Q: What does DFT (r2SCAN) give for the Mössbauer hyperfine parameters of 121Sb in Ba2Pd6GeSb (C2/m, #12)?
A: The δ(Sb) relative to InSb is 2.31 mm/s, the Sb quadrupole coupling constant is -3.63 mm/s, the electric field gradient Vzz at Sb is 8.29 ×10²¹ V/m² and the EFG asymmetry parameter η at the Sb site is 0.56.

Q: What does DFT (r2SCAN) give for the Mössbauer hyperfine parameters of 121Sb in Nb5Al2Sb (I4/mcm, #140)?
A: The δ(Sb) relative to InSb is 2.72 mm/s, the Sb quadrupole coupling constant is -3.32 mm/s, the electric field gradient Vzz at Sb is 7.57 ×10²¹ V/m² and the EFG asymmetry parameter η at the Sb site is 0.00.

Task: estimate the DFT (r2SCAN) result for the Mössbauer hyperfine parameters of 121Sb in arsenopyrite-type RuSbTe.
Answer: δ(Sb) relative to InSb -0.29 mm/s, Sb quadrupole coupling constant -13.36 mm/s, electric field gradient Vzz at Sb 30.5 ×10²¹ V/m² and EFG asymmetry parameter η at the Sb site 0.32

Task: estimate the r2SCAN+rVV10 result for the 121Sb Mössbauer spectrum of Y4GeSbSe2 (P2/m).
Answer: δ(Sb) relative to InSb 1.62 mm/s, Sb quadrupole coupling constant -1.00 mm/s, electric field gradient Vzz at Sb 2.27 ×10²¹ V/m² and EFG asymmetry parameter η at the Sb site 0.59

Task: estimate the DFT (r2SCAN) result for the Mössbauer hyperfine parameters of 121Sb in GaSbF6 (C2/m, #12).
Answer: δ(Sb) relative to InSb -13.24 mm/s, Sb quadrupole coupling constant -0.45 mm/s, electric field gradient Vzz at Sb 1.02 ×10²¹ V/m² and EFG asymmetry parameter η at the Sb site 0.08

Q: What does DFT (r2SCAN) give for the Mössbauer hyperfine parameters of 121Sb in La3Rh6Sb2 (Im-3m, #229)?
A: The δ(Sb) relative to InSb is 1.56 mm/s, the Sb quadrupole coupling constant is 11.05 mm/s, the electric field gradient Vzz at Sb is -25.2 ×10²¹ V/m² and the EFG asymmetry parameter η at the Sb site is 0.00.

Task: estimate the DFT (r2SCAN) result for the Mössbauer hyperfine parameters of 121Sb in Au2InSb (R-3m, #166).
Answer: δ(Sb) relative to InSb -2.15 mm/s and Sb quadrupole coupling constant -0.23 mm/s

Task: estimate the r2SCAN+rVV10 result for the Mössbauer hyperfine parameters of 121Sb in GaAl3Sb4 (P-43m, #215).
Answer: δ(Sb) relative to InSb 1.28 mm/s, Sb quadrupole coupling constant -2.84 mm/s, electric field gradient Vzz at Sb 6.49 ×10²¹ V/m² and EFG asymmetry parameter η at the Sb site 0.00

Q: What does DFT (r2SCAN) give for the Mössbauer hyperfine parameters of 121Sb in Li2CdSb (Fm-3m, #225)?
A: The δ(Sb) relative to InSb is -0.21 mm/s and the Sb quadrupole coupling constant is 0.00 mm/s.

Task: estimate the r2SCAN+rVV10 result for the Mössbauer hyperfine parameters of 121Sb in La2SbTe (R-3m, #166).
Answer: δ(Sb) relative to InSb 1.21 mm/s, Sb quadrupole coupling constant -0.66 mm/s, electric field gradient Vzz at Sb 1.51 ×10²¹ V/m² and EFG asymmetry parameter η at the Sb site 0.00

Q: What does DFT (r2SCAN) give for the Mössbauer hyperfine parameters of 121Sb in BaSrInSbO6 (F-43m, #216)?
A: The δ(Sb) relative to InSb is 8.63 mm/s and the Sb quadrupole coupling constant is 0.00 mm/s.

Task: estimate the DFT (r2SCAN) result for the Mössbauer hyperfine parameters of 121Sb in Au3In2Sb2 (C2/m, #12).
Answer: δ(Sb) relative to InSb -1.32 mm/s, Sb quadrupole coupling constant -4.69 mm/s, electric field gradient Vzz at Sb 10.7 ×10²¹ V/m² and EFG asymmetry parameter η at the Sb site 0.56

Q: What does r2SCAN+rVV10 give for the Mössbauer hyperfine parameters of 121Sb in Sr2GeSbTe5 (Cmc21, #36)?
A: The δ(Sb) relative to InSb is -6.56 mm/s, the Sb quadrupole coupling constant is 3.18 mm/s, the electric field gradient Vzz at Sb is -7.25 ×10²¹ V/m² and the EFG asymmetry parameter η at the Sb site is 0.32.

Task: estimate the r2SCAN+rVV10 result for the 121Sb Mössbauer spectrum of Cs2InSb (Amm2).
Answer: δ(Sb) relative to InSb 0.15 mm/s, Sb quadrupole coupling constant -2.46 mm/s, electric field gradient Vzz at Sb 5.60 ×10²¹ V/m² and EFG asymmetry parameter η at the Sb site 0.62

Q: What does r2SCAN+rVV10 give for the 121Sb Mössbauer spectrum of Rb3TlSb2 (Ibam)?
A: The δ(Sb) relative to InSb is 0.03 mm/s, the Sb quadrupole coupling constant is 13.96 mm/s, the electric field gradient Vzz at Sb is -31.8 ×10²¹ V/m² and the EFG asymmetry parameter η at the Sb site is 0.23.

Q: What does DFT (r2SCAN) give for the Mössbauer hyperfine parameters of 121Sb in PdPt9Sb2 (P4/mmm, #123)?
A: The δ(Sb) relative to InSb is 0.62 mm/s, the Sb quadrupole coupling constant is 0.66 mm/s, the electric field gradient Vzz at Sb is -1.50 ×10²¹ V/m² and the EFG asymmetry parameter η at the Sb site is 0.00.